Calculated properties

- Al3P2As (Imm2, orthorhombic), +1% uniaxial strain parallel to [001]: PBEsol first-shell As bond distance (max.) 2.457 Å, mean transverse strain ε_trans -0.334 %
- Ta2AsP (Imm2, orthorhombic), biaxial ε_∥ = -1%, (001) plane: r2SCAN first-shell As bond distance (max.) 2.609 Å, lattice strain Δd/d_0 of the (001) planes 0.965 %
- In7GaP4As4 (Pmm2, orthorhombic), biaxial ε_∥ = +0.8%, (001) plane: PBE first-shell As bond distance (max.) 2.674 Å, lattice strain Δd/d_0 of the (001) planes -0.906 %
- AsB3O6 (C2, monoclinic), +1% uniaxial strain parallel to [001]: r2SCAN first-shell As bond distance (max.) 1.769 Å, mean transverse strain ε_trans -0.024 %
- GaAl4As5 (Cm, monoclinic), -1% uniaxial strain parallel to [001]: r2SCAN first-shell As bond distance (max.) 2.459 Å, mean transverse strain ε_trans 0.196 %
- Al2PAs (Pm), +1.6% uniaxial strain along [010]: PBE first-shell As bond distance (max.) 2.480 Å, mean transverse strain ε_trans -0.396 %
- VSnAs2Cl2 (P2/m, monoclinic), P = 0.5 GPa: rVV10 first-shell As bond distance (max.) 2.535 Å, relative volume change -1.064 %
- TaNbAsP (Imm2), -1% biaxial strain in the (001) plane: PBE first-shell As bond distance (max.) 2.624 Å, lattice strain Δd/d_0 of the (001) planes 0.994 %
- CuAsF4 (Cmmm, orthorhombic): PBEsol first-shell As bond distance (max.) 2.150 Å
- GaAl2BAs4 (Cm, monoclinic), +0.8% uniaxial strain parallel to [100]: r2SCAN first-shell As bond distance (max.) 2.503 Å, mean transverse strain ε_trans -0.190 %
- InB5As6 (Amm2, orthorhombic): rev-vdW-DF2 first-shell As bond distance (max.) 2.094 Å
- LuSbAs (C2, monoclinic), +3% uniaxial strain parallel to [010]: PBEsol first-shell As bond distance (max.) 3.230 Å, mean transverse strain ε_trans -0.839 %